First-principles data

rVV10 predicts that 1T-NbTe2 (P-3m1, No. 164) (+1.5% uniaxial strain along [11-20]) has a density of states within about 0.2 eV of the Fermi energy of 0.728 states/eV per atom, a Fermi velocity averaged over the Fermi surface of 4.009 10⁵ m/s, an energy relative to the unstrained structure of 1.510 meV per atom and a uniaxial stress (tension positive) of 1.166 GPa.
DFT-PBEsol predicts that BaSrPdAg (Amm2) (+2% biaxial strain in the (001) plane, other dimensions held) has a density of states within about 0.2 eV of the Fermi energy of 0.539 states/eV per atom, a Fermi velocity averaged over the Fermi surface of 4.737 10⁵ m/s, an energy relative to the unstrained structure of 5.449 meV per atom and a mean biaxial stress (tension positive) of 1.395 GPa.
TM predicts that TaNb2Cr2Mo (Cmmm, No. 65) (+2.4% biaxial strain in the (010) plane, other dimensions held) has a density of states within about 0.2 eV of the Fermi energy of 0.862 states/eV per atom, an energy relative to the unstrained structure of 25.44 meV per atom and a mean biaxial stress (tension positive) of 10.87 GPa.
DFT-r2SCAN gives Ba2LaZrO6 (C2/m, No. 12) (-2.4% uniaxial strain along [010], other dimensions held) a density of states within about 0.2 eV of the Fermi energy of 0.963 states/eV per atom, an energy relative to the unstrained structure of 5.015 meV per atom and a uniaxial stress (tension positive) of -4.261 GPa.
DFT-PBEsol predicts that MoP2 (C2/m, No. 12) (+3% biaxial strain in the (001) plane) has a density of states within about 0.2 eV of the Fermi energy of 0.300 states/eV per atom, an energy relative to the unstrained structure of 27.85 meV per atom and a mean biaxial stress (tension positive) of 9.695 GPa.
MS2 predicts that ScRhAu2 (P4/mmm) (+3% uniaxial strain along [110]) has a density of states within about 0.2 eV of the Fermi energy of 0.140 states/eV per atom, an energy relative to the unstrained structure of 5.268 meV per atom and a uniaxial stress (tension positive) of 3.594 GPa.
r2SCAN-L predicts that Hf2GaC (R3m) has a density of states within about 0.2 eV of the Fermi energy of 0.258 states/eV per atom and a Fermi velocity averaged over the Fermi surface of 6.021 10⁵ m/s.
WC gives Y2C (P-3m1, No. 164) a density of states within about 0.2 eV of the Fermi energy of 1.013 states/eV per atom and a Fermi velocity averaged over the Fermi surface of 2.210 10⁵ m/s.
DFT-HSE06 gives Zr3PtAl3Si2 (P-62m, No. 189) a density of states within about 0.2 eV of the Fermi energy of 0.553 states/eV per atom, a Voigt–Reuss–Hill shear modulus of 55.44 GPa, an E_Hill of 147.9 GPa, a second-order elastic constant C11 of 189.8 GPa, a second-order elastic constant C12 of 125.4 GPa and a second-order elastic constant C13 of 118.5 GPa.
LDA+SOC predicts that La2AgAuIn2Ga4 (C2, No. 5) has a density of states within about 0.2 eV of the Fermi energy of 0.321 states/eV per atom.
DFT-HSE06 gives AuSnSb (P3m1, No. 156) (at 6 GPa) a density of states within about 0.2 eV of the Fermi energy of 0.354 states/eV per atom and a Fermi velocity averaged over the Fermi surface of 13.50 10⁵ m/s.
DFT (LDA) predicts that Ni5SiAs (P4/mmm, No. 123) has a density of states within about 0.2 eV of the Fermi energy of 0.532 states/eV per atom.
r2SCAN+SOC gives Si5CGe4 (I-4m2, No. 119) (at 12 GPa) a density of states within about 0.2 eV of the Fermi energy of 0.039 states/eV per atom.
HSE06+D3(BJ) predicts that ordered Ti0.5Zr0.5S0.5Se1.5 (P3m1, No. 156) (on the lattice of TiMoSSe3) has a density of states within about 0.2 eV of the Fermi energy of 0.125 states/eV per atom.
DFT-HSE06 predicts that CaCuO2 (P4/mmm, No. 123) (-2% uniaxial strain along [100]) has a density of states within about 0.2 eV of the Fermi energy of 0.139 states/eV per atom, an energy relative to the unstrained structure of 2.906 meV per atom and a uniaxial stress (tension positive) of -4.158 GPa.
DFT-r2SCAN predicts that VRu2Zn (P4/mmm, No. 123) (-1.5% uniaxial strain along [110], other dimensions held) has a density of states within about 0.2 eV of the Fermi energy of 0.625 states/eV per atom, a Fermi velocity averaged over the Fermi surface of 3.784 10⁵ m/s, an energy relative to the unstrained structure of 3.954 meV per atom and a uniaxial stress (tension positive) of -6.531 GPa.
SOGGA gives CaLa2Ir (R3m, No. 160) a density of states within about 0.2 eV of the Fermi energy of 1.039 states/eV per atom and a Fermi velocity averaged over the Fermi surface of 2.988 10⁵ m/s.
HISS gives CaTiPt2In (I-4m2, No. 119) a density of states within about 0.2 eV of the Fermi energy of 0.697 states/eV per atom, a second-order elastic constant C11 of 100.9 GPa, a second-order elastic constant C12 of 116.6 GPa, a second-order elastic constant C13 of 104.6 GPa, a second-order elastic constant C33 of 195.9 GPa and a second-order elastic constant C44 of 17.05 GPa.
HSEsol gives rock-salt TaC (Fm-3m, No. 225) (+4.5% uniaxial strain along [110], other dimensions held) a density of states within about 0.2 eV of the Fermi energy of 0.261 states/eV per atom, a Fermi velocity averaged over the Fermi surface of 11.43 10⁵ m/s, an energy relative to the unstrained structure of 41.86 meV per atom and a uniaxial stress (tension positive) of 26.37 GPa.
DFT-r2SCAN predicts that Ta6C3N (R3) has a density of states within about 0.2 eV of the Fermi energy of 0.431 states/eV per atom.
MGGAC gives Sr2Ru4Ge2AsP (Amm2) (+1% biaxial strain in the (100) plane) a density of states within about 0.2 eV of the Fermi energy of 0.435 states/eV per atom.
DFT (LDA) gives HfAg2In (F-43m, No. 216) a density of states within about 0.2 eV of the Fermi energy of 0.471 states/eV per atom and a Fermi velocity averaged over the Fermi surface of 5.035 10⁵ m/s.
r2SCAN+SOC predicts that Ti2VAg (P42/mmc) has a density of states within about 0.2 eV of the Fermi energy of 0.884 states/eV per atom.
DFT-r2SCAN predicts that Li2PtIn (F-43m) has a density of states within about 0.2 eV of the Fermi energy of 0.338 states/eV per atom, a Fermi velocity averaged over the Fermi surface of 9.203 10⁵ m/s, a free-carrier plasma energy averaged over all directions of 7.201 eV and a (ρλ)_avg over directions of 9.464 10⁻¹⁶ Ω m².